Computed values

CuIn2AsS2 (space group I-4m2), (100)-oriented surface, film thickness 4.1 Å by DFT-PBEsol → surface energy per unit area 0.4 J/m2
Sc4FeGa3 (space group P4/mmm), (110) surface, 11.3 Å film by r²SCAN+rVV10 (remark: doubtful: it includes the strain energy of another functional's geometry) → surface energy per unit area 1.7 J/m2
ScPd6Ga2 (space group C2/m), (010)-oriented surface, film thickness 6.7 Å by r²SCAN+SOC (remark: doubtful: it includes the strain energy of another functional's geometry) → surface energy per unit area 1.3 J/m2
YRh2Zn4 (space group P42/mnm), (100)-oriented surface, film thickness 14.7 Å by PET-MAD-S 1.6 (machine-learned potential) → surface energy per unit area 1.7 J/m2
Y3IrO (space group Cmcm), (100) surface, 5.5 Å film by DFT-HSE06 (remark: doubtful: it includes the strain energy of another functional's geometry) → surface energy per unit area 1.2 J/m2
CsAgBiCl6 (space group C2), (100)-oriented surface, film thickness 10.7 Å by DFT-PBEsol → surface energy per unit area 0.1 J/m2
Au3Ge2 (space group P-1), (100) surface, 9.8 Å film by DFT-HSE06 (remark: doubtful: it includes the strain energy of another functional's geometry) → surface energy per unit area 0.6 J/m2
VW2Si6 (space group I4/mmm), (110) surface, 6.7 Å film by DFT-r2SCAN → surface energy per unit area 2.4 J/m2